DFT results

1. BaNi<sub>2</sub>Cd in R-3m: PET-OMat-S (machine-learned potential) bulk modulus 53 GPa